Simulation summary

| Compound | Space group | System | Method | Remark | Result |
|---|---|---|---|---|---|
| CoGa2Al6 | Immm, No. 71 | (100) slab, d_slab = 8.2 Å | MACE-MPA-0 (machine-learned potential) | - | surface formation energy 1.0 J/m² |
| Hf3AlP | Cmcm, No. 63 | - | DFT-r2SCAN | - | heat of formation -0.7 eV atom⁻¹ |
| Ge2SeTe | Pmc2_1, No. 26 | - | mBEEF | - | directionally averaged hole effective mass (harmonic mean) 0.531 m0 |
| Ba5Au2O8 | I4/mmm, No. 139 | neutral oxygen vacancy (VO), supercell size: 30 atoms, reference: pure elements | DFT-PBEsol | - | ΔEf 2.5 eV |
| CsCl-type RhIn | Pm-3m | Nb substituting for Rh, 1 in 16 | DFT-r2SCAN | - | length of lattice vector a 3.217 Å; average distance from the dopant site to its 8 nearest neighbors 2.835 Å; relative change in volume per atom 1.204 % |
| Pt5PdGe2Si | Amm2, No. 38 | - | DFT (LDA) | doubtful: it includes the strain energy of another functional's geometry | heat of formation -0.5 eV atom⁻¹ |
| Ga2SeS | - | Sb substituting for Se in a sheet, 1 in 8 | DFT-r2SCAN | - | M_tot per cell 1 μ_B; max. atomic spin moment ms 0.224 μ_B |
| Hf2ZrN2 | R3m, No. 160 | (11-20) slab, d_slab = 9.6 Å | HSE12s | doubtful: it includes the strain energy of another functional's geometry | surface formation energy 2.4 J/m² |
| LaHfAs2 | R-3m, No. 166 | - | PET-OMat-S (machine-learned potential) | - | elastic constant C44 76.38 GPa; νH 0.272; aggregate compressional wave velocity VP 4.439 km s⁻¹; aggregate shear-wave velocity VS 2.485 km s⁻¹; Debye temperature derived from elastic moduli 285.4 K |
| Hf3Zr2SSe9 | Cm, No. 8 | - | r2SCAN+D3(BJ) | - | heat of formation -1.6 eV atom⁻¹ |
| Sc4ZrRh5 | P4/mmm | (101) surface, 12.4 Å film | DFT-PBEsol | - | surface formation energy 2.2 J/m² |
| Hf2CSi | P6_3/mmc, No. 194 | (11-20) slab, d_slab = 4.9 Å | DFT-PBEsol | - | surface formation energy 2.5 J/m² |
| PtPdTe3S | - | copper at the platinum position (CuPt) in a sheet, site fraction 1/4 | DFT-HSE06 | doubtful: it includes the strain energy of another functional's geometry | ΔE_sub 1.7 eV |
| Hf6CuTe2 | P-62m, No. 189 | (10-10) slab, d_slab = 19.5 Å | DFT-HSE06 | - | N(E) within ~0.2 eV of EF 0.617 states/eV per atom |
| MnFe4Pt2Ni3 | P4mm, No. 99 | - | DFT-r2SCAN | - | length of lattice vector a 2.690 Å; unit cell dimension c 17.39 Å |
| Rb2TeBr4I2 | I4/m, No. 87 | neutral iodine vacancy (VI), 36 atoms/cell | HISS | - | calculated maximum gap around the Fermi energy 1.672 eV; calculated highest occupied to lowest unoccupied eigenvalue gap 1.672 eV; M_tot per cell 1 μ_B; max. atomic spin moment ms 0.361 μ_B |
| CdHgSTe | Pm, No. 6 | neutral antisite tellurium on the sulfur sublattice (TeS) (next to 2 Cd and 2 Hg), supercell size: 24 atoms, reference: pure elements | r2SCAN-L | doubtful: it includes the strain energy of another functional's geometry | ΔEf 0.4 eV |
| Mo3Te4 | R-3 | V substituting for Mo, 1 in 12 | DFT (LDA) | doubtful: it includes the strain energy of another functional's geometry | ΔE_sub -0.1 eV |
| α-Ta2C | P-3m1, No. 164 | lead at the tantalum position (PbTa), site fraction 1/18 | DFT (LDA) | - | N(E) within ~0.4 eV of EF 0.310 states/eV per atom |
| CsKIn2I4 | P2/m | - | DFT-HSE06 | - | length of lattice vector a 8.921 Å; cell parameter along the b axis 5.148 Å; unit cell dimension c 8.941 Å |
| BaSiF6 | R-3m | (11-20) surface, 14.4 Å film | DFT-PBEsol | - | calculated bandgap 7.3 eV |
| ZrV2Te6 | C2/m, No. 12 | nanosheet, number of layers: 2 | optB88-vdW | - | WF 5.1 eV |
| BaCuBSe3 | C2/m, No. 12 | (001) slab, d_slab = 21.2 Å | DFT-HSE06 | - | calculated direct band gap 1.831 eV |
| Ba2CN2I2 | C2/m, No. 12 | (010) slab, d_slab = 7.1 Å | vdW-DF2 | - | VBM depth below vacuum 5.2 eV |
| AgGeSeS2 | C2/m, No. 12 | nanosheet, 1-layer | HSE06+D3(BJ) | - | N(E) within ~0.2 eV of EF 0.529 states/eV per atom |
| ZnTe | Pmmn | In substituting for Zn (site 1 of 2), 1 in 12 | DFT-PBEsol | - | ΔE_sub 1.0 eV |
| Ni3Cu2Ga | P-3m1 | (10-10) surface, 10.3 Å film | DFT-r2SCAN | - | surface formation energy 2.1 J/m² |
| WP2 | Cmc2_1, No. 36 | gold at the tungsten position (AuW), site fraction 1/12 | HSEsol | - | N(E) within ~0.4 eV of EF 0.125 states/eV per atom |
| Pt2AgGa | P4/mmm | Si substituting for Ga, 1 in 8 | r2SCAN+SOC | - | N(E) within ~0.4 eV of EF 0.247 states/eV per atom |
| ZnNbF6 | R-3 | - | r2SCAN+rVV10 | - | volume 13 Å³/atom |
| fluorite-type AmO2 | - | neutral americium vacancy (VAm), 24 atoms/cell | mBEEF | doubtful | N(E) within ~0.4 eV of EF 0.672 states/eV per atom; spin polarisation in the vicinity of the Fermi level 100 % |
| La2GaAl5 | Amm2, No. 38 | (010) slab, d_slab = 6.6 Å | HSEsol+SOC | doubtful: it includes the strain energy of another functional's geometry | surface formation energy 1.3 J/m² |